Simulation summary

Formula  Case  Theory  Remark  Result
a-SiO$_{2}$ (4.1 Si-CH$_{3}$/nm²)  reaction Hf(MeCp)2Me(OMe) → Hf(MeCp)2(OMe)* + Me* (opening one of the surface's Si-O bonds; Hf(MeCp)2Me(OMe) = methoxo(methyl)bis(methylcyclopentadienyl)hafnium), 1.45 nm² cell  rev-vdW-DF2//r2SCAN+rVV10  r2SCAN+rVV10 missed its lab check on barriers; a lower path may exist; may include the release of crowding strain; one patch of a glass that a learned potential made; the slab may have a lower form  ΔE‡ (from the adsorbed state) 2.05 eV; energy of the transition state with respect to the separated reactants 1.39 eV
Si(100)-(2×1):H with one H on each dimer atom  etch step (*Si)2(*SiH)SiH + MeOH(g) → (*Si)2(*SiH)Si(OCH3) + H2(g) (MeOH replacing H), 1.18 nm² cell  ωB97M-V//r2SCAN+rVV10 with a CCSD(T) cluster correction  r2SCAN+rVV10 missed its lab check on barriers  ΔE‡ relative to the adsorbed state 1.72 eV; E$_{TS}$ − E$_{separated}$ reactants 1.40 eV; barrier for the reverse step, starting from the adsorbed products 2.20 eV; overall barrier including desorption (largest rise from any state to a later one) 1.72 eV
clean Ge(001)-(2×1) surface  reaction C2H4(g) → C2H4* (addition to dangling bonds; one C atom bonds to each site) at the two atoms of one dimer (bare Ge and bare Ge), 2.56 nm² cell  RPBE//r2SCAN+rVV10  r2SCAN+rVV10 missed its lab check on barriers  transition-state energy relative to the adsorbed state 0.27 eV; E$_{TS}$ − E(separated reactants) 0.21 eV; ΔE‡_rev 0.77 eV
hydroxylated α-Al2O3(0001), with 15.3 bridging OH per nm²  reaction O-H* + SiH4 → O-SiH3* + H2 (first ligand exchange), 1.37 nm² cell  RPBE//r2SCAN+rVV10  r2SCAN+rVV10 missed its lab check on barriers  transition-state energy relative to the adsorbed state 1.76 eV; E$_{TS}$ − E(separated reactants) 1.94 eV; ΔE‡_rev (adsorbed products) 0.73 eV; overall energy barrier including desorption (largest rise from any state to a later one) 1.94 eV